wadeite-type Rb2SnSi3O9, evaluated at temperature T = 300 K
functional: DFT-r2SCAN
Λ_median of heat-carrying phonons: 28 nm
v_median of heat-carrying phonons: 3.0 km/s
median relaxation time of heat-carrying phonons: 7.9 ps

ferroelectric Sn2P2S6
functional: DFT-r2SCAN
44 component of the elastic stiffness tensor in Voigt notation: 13.0 GPa
55 component of the elastic stiffness tensor in Voigt notation: 12.0 GPa
66 component of the elastic stiffness tensor in Voigt notation: 10.5 GPa
15 component of the elastic stiffness tensor in Voigt notation: 2.6 GPa
25 component of the elastic stiffness tensor in Voigt notation: 1.6 GPa
35 component of the elastic stiffness tensor in Voigt notation: 6.1 GPa